Computed values

formula & space group & case & functional & remark & emission width at 0 K (electron capture at charge -1) [eV] \\
\hline
monoclinic HfO2 & P21/c & Pd on Hf's site, net spin 1 μB at charge -1 and 0 μB at charge -2, in a metastable form at charge -2 & HSE06 & a lower electronic state was found; such values missed their lab check & 0.53 \\